crystal & symmetry & theory & band-gap ZPR (fixed lattice, r2SCAN phonons) [meV] & band gap renormalization at 300 K (fixed lattice, r2SCAN phonons) [meV] \\
\hline
double perovskite CdSr2TeO6 & - & r2SCAN's harmonic phonons & -430 & -565 \\
ordered Sn0.5Ge0.25Si0.25 & I-42d & r2SCAN's harmonic phonons & -23 & -62 \\
2H-ScCuO2 & - & r2SCAN's harmonic phonons & -290 & -372 \\
BiYSr2O6 & P2_1/c & r2SCAN's harmonic phonons & -513 & -652 \\